Computed values

Crystal & Method & Nearest surface Mo distance from adsorbate H [Å] & Intra-adsorbate H–H bond length [Å] \\
\hline
H2 adsorbed on Mo(110) & rev-vdW-DF2 & 1.90 & 0.87 \\